[DFT-HSE06] trigonal AgLi₂IrH₆ (P3̄m1), +1% equibiaxial strain in (0001): calculated smallest direct gap = 3.869 eV
[BEEF-vdW] tetragonal W₂FePt₉ (P4/mmm): magnetic moment = 0.19 μB per atom
[DFT-PBEsol] monoclinic VTi₅C₆ (C2/m): density of states within about 0.4 eV of the Fermi level = 0.259 states/eV per atom
[DFT-HSE06] YSbO4 (I41/amd) (remark: doubtful: it includes the strain energy of another functional's geometry): formation energy = -2.35 eV per atom
[DFT-HSE06] monoclinic W₁₈O₄₉ (P2/m), -0.75% equibiaxial strain in (001): calculated band gap = 0.00 eV
[DFT (LDA)] monoclinic V₂Te₉ (C2/c) (remark: doubtful: the gap is so narrow that the bands may be crossed or inverted): calculated band gap = 0.12 eV
[rVV10] C6H6N2O2Te (P-1), at 0.5 GPa: electron effective mass = 2.11 electron masses
[DFT-r2SCAN] rhombohedral ordered Cd₀.₄Zn₀.₆S₀.₆Se₀.₄ (R3̄m): volume = 18.9 Å³ per atom
[v2-sregTM] tetragonal CrTa₂CN₂ (I4/mmm): magnetic moment = 0.27 μB per atom
[DFT-r2SCAN] tetragonal PtNi₂Ga (I4̄m2), under 10 GPa: lattice constant a = 3.700 Å, lattice constant c = 6.992 Å, density = 13.26 g/cm³, mean distance to the nearest neighbour = 2.545 Å, shortest distance from Ga to its first shell of neighbours = 2.545 Å, longest distance from Ga to its first shell of neighbours = 2.616 Å
[DFT-HSE06] Cu2GeTe3 (Cm): volume = 27.2 Å³ per atom
[GFN1-xTB (tight binding)] IrRu8 (I4/mmm): lowest optical phonon at the zone centre (negative if imaginary) = 94.30 cm⁻¹
[r2SCAN+rVV10] Mn3Ir13 (Amm2) (remark: not the ground state): magnetic moment = 0.55 μB per atom
[DFT-PBEsol] trigonal K₂NiCoH₆ (P3̄m1): formation energy = -0.23 eV per atom
[DFT-HSE06] wurtzite-derived Zn₂PN₃, +2% equibiaxial strain in (001): calculated smallest direct gap = 4.817 eV, energy relative to the unstrained cell = 10.01 meV/atom, mean in-plane stress, positive in tension = 7.413 GPa
[PBEsol+DMFT] V2SSe3 (Pmn21): largest lasting moment of a d shell in the paramagnet = 0.672 μB, largest instantaneous moment of a d shell = 1.921 μB, mass enhancement of the quasiparticles = 1.629